Calculated properties

ZrNiAuAl in P-3m1, no. 164 by EAM (force field) → elastic stiffness c44 23.76 GPa, Poisson's ratio (Hill) 0.449, polycrystalline longitudinal sound velocity 3.778 km/s, v_t (polycrystal) 1.151 km/s, elastic Debye temperature θ_D 149.6 K
Sc2CuGa in P4/mmm, no. 123 by PET-OMAD-S (machine-learned potential) → elastic stiffness c44 66.49 GPa, Poisson's ratio (Hill) 0.288, polycrystalline longitudinal sound velocity 5.141 km/s, v_t (polycrystal) 2.803 km/s, elastic Debye temperature θ_D 358.8 K
LiCa2AgCl6 in R3, no. 146 by PET-MAD-S 1.6 (machine-learned potential) → elastic stiffness c44 13.60 GPa, Poisson's ratio (Hill) 0.342, polycrystalline longitudinal sound velocity 4.178 km/s, v_t (polycrystal) 2.048 km/s, elastic Debye temperature θ_D 235.5 K
ZrAuCuZn in F-43m by HSE06 → elastic stiffness c44 54.17 GPa, Poisson's ratio (Hill) 0.384, polycrystalline longitudinal sound velocity 4.123 km/s, v_t (polycrystal) 1.791 km/s, elastic Debye temperature θ_D 236.6 K
CoMn7 in Fm-3m, no. 225 by PBEsol → elastic stiffness c44 228.6 GPa, maximum site-projected spin moment 0.905 μB, Poisson's ratio (Hill) 0.237, polycrystalline longitudinal sound velocity 7.323 km/s, v_t (polycrystal) 4.298 km/s, elastic Debye temperature θ_D 652.3 K
MgZrRuAu in P4mm, no. 99 by PET-OMat-S (machine-learned potential) → elastic stiffness c44 51.21 GPa, Poisson's ratio (Hill) 0.328, polycrystalline longitudinal sound velocity 4.242 km/s, v_t (polycrystal) 2.144 km/s, elastic Debye temperature θ_D 273.9 K
Hf4AuC2S in P-6m2 by MACE-MPA-0 (machine-learned potential) → elastic stiffness c44 76.66 GPa, Poisson's ratio (Hill) 0.285, polycrystalline longitudinal sound velocity 4.643 km/s, v_t (polycrystal) 2.545 km/s, elastic Debye temperature θ_D 336.4 K
LaPt4Ag in P-6m2 by PET-MAD-S 1.6 (machine-learned potential) → elastic stiffness c44 51.88 GPa, Poisson's ratio (Hill) 0.325, polycrystalline longitudinal sound velocity 4.032 km/s, v_t (polycrystal) 2.052 km/s, elastic Debye temperature θ_D 256.7 K